Computed values

clean monoclinic HfO₂(001) surface, F atom (bonded to S, and to Hf of the surface) of intact adsorbed SF6, 0.95 nm⁻² coverage by r²SCAN on r²SCAN+rVV10 geometries (remark: the surface is metastable, as it has a lower form) -> Bader atomic charge q(F) in the electronic ground state -0.70 e, Bader atomic charge q(F) in the core-hole final state, hole charge counted -0.01 e, change in adsorbate Bader electron population from the ground state to the core-hole state (overestimates electron transfer) 0.09